Calculated properties

Q: What does r2SCAN give for Rb2Sr2GeNb2O10 (No. 139)?
A: The ρ_calc is 5.37 g cm⁻³, the energy relative to competing phases is 21 meV/atom and the E_coh is 5.70 eV per atom.

Task: estimate the r2SCAN result for Al2Ag2TeS3 (No. 5).
Answer: ρ_calc 4.39 g cm⁻³, energy relative to competing phases 49 meV/atom and E_coh 3.77 eV per atom

Q: What does r2SCAN give for Si2C2O (No. 166)?
A: The ρ_calc is 3.17 g cm⁻³ and the E_coh is 6.33 eV per atom.

Task: estimate the r2SCAN result for BeGaAsTe (I212121).
Answer: ρ_calc 5.14 g cm⁻³, energy relative to competing phases 53 meV/atom and E_coh 3.34 eV per atom

Q: What does r2SCAN+U give for V2ZnTeO8 (No. 14)?
A: The ρ_calc is 4.07 g cm⁻³ and the energy relative to competing phases is 72 meV/atom.

Q: What does LDA give for PbWTe3 (P-1)?
A: The ρ_calc is 9.31 g cm⁻³ and the electronic DOS g(EF) is 0.16 per eV per atom.

Q: What does r2SCAN give for NbCeC2 (No. 62)?
A: The ρ_calc is 7.41 g cm⁻³, the E_coh is 6.90 eV per atom and the electronic DOS g(EF) is 0.633 per eV per atom.

Task: estimate the r2SCAN+rVV10 result for Ga8Nb8TiSb7 (No. 99).
Answer: ρ_calc 8.03 g cm⁻³, energy relative to competing phases 159 meV/atom, E_coh 4.53 eV per atom and electronic DOS g(EF) 0.51 per eV per atom

Task: estimate the r2SCAN result for polar orthorhombic ZrO2.
Answer: ρ_calc 5.99 g cm⁻³, energy relative to competing phases 17 meV/atom and E_coh 7.52 eV per atom
In experiments on ZrO2 (P21/c), the cohesive energy is 7.59 eV per atom (atomization enthalpy at 298 K, from measured heats, thermochemical cycle). In experiments on ZrO2 (α, P21/c), the density is 5.68 g/cm³.

Q: What does r2SCAN give for CoBe (Pm-3m)?
A: The ρ_calc is 6.62 g cm⁻³, the energy relative to competing phases is 4 meV/atom, the E_coh is 4.44 eV per atom and the electronic DOS g(EF) is 0.85 per eV per atom.
As measured, it has a density of 6.307 g/cm³ (X-ray density).

Q: What does r2SCAN+rVV10 give for GeS (No. 87)?
A: The ρ_calc is 3.81 g cm⁻³, the energy relative to competing phases is 78 meV/atom and the E_coh is 3.79 eV per atom.
Experimentally, GeS (Pnma) has a cohesive energy of 715 kJ/mol (heats of formation). Experimentally, GeS (amorphous) has a density of 3.31 g/cm³ (freshly precipitated powder).

Q: What does r2SCAN+rVV10 give for Sr2CBi (I-42d)?
A: The ρ_calc is 5.58 g cm⁻³, the energy relative to competing phases is 73 meV/atom and the E_coh is 4.24 eV per atom.

Task: estimate the r2SCAN result for ReBeCN (P63mc).
Answer: ρ_calc 10.27 g cm⁻³, energy relative to competing phases 350 meV/atom and E_coh 6.13 eV per atom

Q: What does r2SCAN give for Ta4TiN5 (No. 166)?
A: The ρ_calc is 13.32 g cm⁻³, the energy relative to competing phases is 24 meV/atom, the E_coh is 7.50 eV per atom and the electronic DOS g(EF) is 0.10 per eV per atom.

Task: estimate the r2SCAN result for RuFe3 (No. 225).
Answer: ρ_calc 8.94 g cm⁻³, energy relative to competing phases 49 meV/atom, E_coh 5.02 eV per atom and electronic DOS g(EF) 0.96 per eV per atom

Q: What does r2SCAN give for TaBaO3 (No. 221)?
A: The ρ_calc is 8.88 g cm⁻³, the energy relative to competing phases is 40 meV/atom, the E_coh is 6.85 eV per atom and the electronic DOS g(EF) is 0.23 per eV per atom.

Q: What does r2SCAN give for Na7O6P (No. 33)?
A: The ρ_calc is 2.50 g cm⁻³ and the E_coh is 3.89 eV per atom.

Task: estimate the r2SCAN+rVV10 result for AcLa24As23 (No. 139).
Answer: ρ_calc 6.93 g cm⁻³, energy relative to competing phases 304 meV/atom, E_coh 5.12 eV per atom and electronic DOS g(EF) 0.30 per eV per atom

Task: estimate the r2SCAN result for Zn3(BO3)2 (P-1).
Answer: ρ_calc 4.76 g cm⁻³, energy relative to competing phases 75 meV/atom and E_coh 5.11 eV per atom

Task: estimate the r2SCAN result for Sc2CF (No. 141).
Answer: ρ_calc 3.93 g cm⁻³, energy relative to competing phases 101 meV/atom, E_coh 5.94 eV per atom and electronic DOS g(EF) 0.35 per eV per atom

Task: estimate the r2SCAN result for hexagonal Sc3In (P63/mmc).
Answer: ρ_calc 4.48 g cm⁻³, energy relative to competing phases -24 meV/atom, E_coh 4.00 eV per atom and electronic DOS g(EF) 0.78 per eV per atom
When Sc3In (P63/mmc) is measured, the density is 4.38 g/cm³ (hexagonal).

Task: estimate the r2SCAN result for MnGe (P213).
Answer: ρ_calc 7.40 g cm⁻³, E_coh 3.62 eV per atom and electronic DOS g(EF) 0.409 per eV per atom

Task: estimate the r2SCAN+rVV10 result for BiNa2RbTe3 (No. 198).
Answer: ρ_calc 4.89 g cm⁻³, energy relative to competing phases 46 meV/atom and E_coh 2.72 eV per atom

Task: estimate the r2SCAN+rVV10 result for SnMg4Ge11Se24 (No. 3).
Answer: ρ_calc 4.88 g cm⁻³, energy relative to competing phases 61 meV/atom and E_coh 3.49 eV per atom

Q: What does r2SCAN+U give for Mn8Sb15O29(AsO4) (Pm)?
A: The ρ_calc is 5.17 g cm⁻³ and the energy relative to competing phases is 15 meV/atom.

Q: What does r2SCAN give for Ag4TeO4(SO4) (C2/c)?
A: The ρ_calc is 6.14 g cm⁻³, the energy relative to competing phases is 34 meV/atom and the E_coh is 3.62 eV per atom.

Q: What does PBEsol give for HfThBi2O7 (No. 63)?
A: The ρ_calc is 9.77 g cm⁻³ and the energy relative to competing phases is 63 meV/atom.

Task: estimate the r2SCAN+rVV10 result for CsGaC9Te2 (C2/m).
Answer: ρ_calc 3.88 g cm⁻³, energy relative to competing phases 37 meV/atom, E_coh 6.25 eV per atom and electronic DOS g(EF) 0.02 per eV per atom

Q: What does r2SCAN give for Al2CuLi3O4F2 (No. 194)?
A: The ρ_calc is 3.88 g cm⁻³, the energy relative to competing phases is 1 meV/atom and the E_coh is 5.21 eV per atom.

Q: What does revTPSS give for Ga2ZnIr3 (No. 164)?
A: The ρ_calc is 15.99 g cm⁻³ and the electronic DOS g(EF) is 0.17 per eV per atom.

Task: estimate the r2SCAN result for Pd3Se2 (R32).
Answer: ρ_calc 8.33 g cm⁻³, energy relative to competing phases 18 meV/atom and electronic DOS g(EF) 0.38 per eV per atom

Q: What does r2SCAN+rVV10 give for AlZnLa3SeS6 (No. 173)?
A: The ρ_calc is 4.61 g cm⁻³, the energy relative to competing phases is 86 meV/atom and the E_coh is 5.20 eV per atom.